Computed values

Calculations on the beta-molybdenum monoboride (100) surface [Cmcm] (7.8 Å film) with AM05 yield an E_vac − E_F of 4.06 eV. Calculations on the (0001) surface of Pd2TeSe6 [P-31m] (14.5 Å film) with MVS yield an E_vac − E_F of 5.44 eV. With r²SCAN+SOC, we obtain for the Rb2PtTe2 (100) surface [Immm] (6.0 Å film) an E_vac − E_F of 3.37 eV. With PBEsol, we obtain for the TiNiSi-type YPdAl (001) surface (15.3 Å film) an E_vac − E_F of 3.30 eV. Calculations on the Sb5Se5S2 (100) surface [C2/m] (13.1 Å film) with PBEsol (remark: doubtful) yield an E_vac − E_F of 4.43 eV. Calculations on a slab model of the (110) surface of ThIrBi (about 7 Å thick, with La for the outermost Th) with mBEEF yield an E_vac − E_F of 3.45 eV. Calculations on a slab model of the (10-10) surface of Mg2Co3Ga (about 8 Å thick (on the ordered crystal's own axes), with Fe for the outermost Co) with HSE06 (remark: doubtful) yield an E_vac − E_F of 3.60 eV. Calculations on the Ca2W2N5 (001) surface [C2/m] (17.1 Å film) with optB88-vdW yield an E_vac − E_F of 3.15 eV. Calculations on a 2D sheet of Hf2TaS3Te3 [Cm] (1 layer) with rMS-RPBEl (remark: doubtful) yield an E_vac − E_F of 4.54 eV. Calculations on the VCr2Mn3 (110) surface [P4/mmm] (9.9 Å film) with LDA yield an E_vac − E_F of 5.03 eV. Calculations on the MgYAl (10-10) surface [P-62m] (19.0 Å film) with r²SCAN+SOC yield an E_vac − E_F of 3.29 eV. Calculations on the BaGa2Ge2 (11-20) surface [P-3m1] (10.8 Å film) with TM yield an E_vac − E_F of 3.20 eV. With r²SCAN, we obtain for the Pt8Ni (100) surface [I4/mmm] (16.5 Å film) (remark: doubtful) an E_vac − E_F of 5.22 eV. Calculations on the (010) surface of LaPtGeSi [P21/m] (13.0 Å film) with PBEsol yield an E_vac − E_F of 3.94 eV. Calculations on the Fe13Si2 (001) surface [C2/m] (14.0 Å film) with HSEsol (remark: doubtful) yield an E_vac − E_F of 3.79 eV. Calculations on the Ti2InS (11-20) surface [R3m] (8.4 Å film) with PBEsol yield an E_vac − E_F of 3.62 eV. Calculations on the MgGa12 (001) surface [Im-3] (11.6 Å film) with mTASK yield an E_vac − E_F of 3.91 eV. Calculations on a slab model of the (11-20) surface of Ag3Al (about 9 Å thick) with vdW-DF3-opt2 (remark: doubtful) yield an E_vac − E_F of 4.58 eV. Calculations on the Sc5CoGa4 (110) surface [P4/mmm] (9.1 Å film) with HSE06 yield an E_vac − E_F of 3.84 eV. With MS-B86bl, we obtain for the TaW3Mo8 (001) surface [Immm] (4.7 Å film) an E_vac − E_F of 3.70 eV. Calculations on the (110) surface of CrMnRuSb [F-43m] (8.6 Å film) with PBEsol (remark: doubtful) yield an E_vac − E_F of 4.45 eV. With HSE06+D3(BJ), we obtain for a 2D sheet of TiSnTaS6 [Cm] (1 layer) (remark: doubtful) an E_vac − E_F of 5.60 eV. With HISS, we obtain for the (100) surface of YMn4Si2 [Cmmm] (9.6 Å film) an E_vac − E_F of 4.02 eV. Calculations on the (010) surface of YSc5P6 [C2/m] (11.3 Å film) with HSE06 yield an E_vac − E_F of 4.36 eV. Calculations on the WC-type ZrSe (11-20) surface [P-6m2] (21.2 Å film) with LDA yield an E_vac − E_F of 3.76 eV. With mBEEF, we obtain for a sheet of NbTe3 [Cmcm] (2 layers) an E_vac − E_F of 5.14 eV. With AM05, we obtain for the TaAlN2 (11-20) surface [P3m1] (7.8 Å film) an E_vac − E_F of 3.29 eV. With PBEsol, we obtain for the AlTiSiN (11-20) surface [P6_3mc] (4.2 Å film) (remark: doubtful: a label or description may not fit the structure that was computed) an E_vac − E_F of 3.97 eV. With PBEsol, we obtain for the NaRuPb2O6 (001) surface [P2_1/c] (8.1 Å film) (remark: doubtful: the cells may differ in a second way, such as a distortion that only some of them made, so their differences needn't come from the stated change) an E_vac − E_F of 4.47 eV. Calculations on the (100) surface of Pd5Au7 [C2/m] (6.4 Å film) with PBEsol yield an E_vac − E_F of 5.29 eV. With optB86b-vdW, we obtain for the ScHfP2 (10-10) surface [R-3m] (6.4 Å film) an E_vac − E_F of 4.19 eV. Calculations on the (11-20) surface of NiCu3Al3 [R3m] (5.4 Å film) with LDA yield an E_vac − E_F of 4.30 eV.